DFT results

| Formula | System | Method | Remark | Result |
|---|---|---|---|---|
| near-interface oxygen vacancy in a-SiO₂/a-InGaZnO₄ | at a depth of 1.2 Å in amorphous InGaZnO₄ from interface 2, 3-fold coordinated by In | r2SCAN meta-GGA | one site in one model; the glass itself may hold the carrier; includes a wider rearrangement of the stack; not converged with the cell's size; a lower structure may be missing; the same calculation in HSE06 missed its lab check | transition level above valence band of amorphous InGaZnO4 (+2/0) 1.31 eV |
| O vacancy with extra NH, near the a-Al₂O₃/a-InGaZnO₄ interface | within non-crystalline Al₂O₃, 0.6 Å from interface no. 1 | r2SCAN meta-GGA | one site in one model; one charge is only metastable; the glass itself may hold the carrier; the passivant doesn't stay bonded at the defect; the same calculation in HSE06 missed its lab check | transition level above valence band of amorphous InGaZnO4 (+2/+1) 0.03 eV |